Simulation summary

rev-vdW-DF2 gives NbCr2Se5S (Cm) (under uniaxial strain of -0.5% in the [010] direction) a density of states within about 0.2 eV of the Fermi level of 0.478 states/eV per atom, a spin polarisation near the Fermi level of 28.77 %, a largest spin moment on one atom of 2.475 μB, an energy relative to the unstrained cell of 0.238 meV/atom and a uniaxial stress, positive in tension of -0.508 GPa.
r2SCAN predicts that CaCo5 (P6/mmm) (under +3.6% shear between [11-20] and [1-100]) (remark: doubtful: the cells may be in different spin or electronic states, so their differences needn't come from the stated change) has a density of states within about 0.2 eV of the Fermi level of 0.914 states/eV per atom, a spin polarisation near the Fermi level of -77.71 % and a largest spin moment on one atom of 1.825 μB.